Simulation summary

According to GGA-PBE, hafnium tin oxide (HfSnO4) (space group P-4m2, #115) (remark: doubtful: the cell is unstable against strain in DFT) has an elastic stiffness constant C11 of 289.0 GPa, an elastic stiffness constant C12 of 232.9 GPa, an elastic stiffness constant C13 of 63.71 GPa, an elastic stiffness constant C33 of 221.5 GPa and an elastic stiffness constant C44 of -179.7 GPa.